Calculated properties

We ran SevenNet-0 (machine-learned potential) on Ge6 S5 Te1 (C2/m) (remark: doubtful: it relaxed to a cell whose proportions differ from the given one's by over 8%) and found that its average volume per atom is 23.2 Å³/atom. When intermetallic NbMo (Fd3̄m) is calculated with PET-OMAD-S (machine-learned potential), the average volume per atom is 16.3 Å³/atom.